DFT results

formula; space group; system; method; remark; work function [eV]
CsCl-type ScAg; -; (110) surface plane, slab thickness = 12.2 Å; PBE; -; 3.60
CaLi2; I4/mmm; (100) surface plane, slab thickness = 5.7 Å; PBE; -; 2.90
S phase (MgCuAl2); -; (001) surface plane, slab thickness = 3.6 Å; PBE+D3(BJ); -; 4.13
BaPtSi3; I4mm; (100) surface plane, slab thickness = 6.6 Å; LDA; -; 3.59
ScSbSe2Te; R3m; sheet, 2 layers; LDA; doubtful; 3.96
TiVS2; Pmc21; (010) surface plane, slab thickness = 5.8 Å; PBEsol; -; 3.02
WGeSi; I4mm; (110) surface, 11.5 Å film; rev-vdW-DF2; -; 4.60
Na2PdAs2; Cmcm; (100) surface plane, slab thickness = 9.0 Å; PBEsol; -; 3.57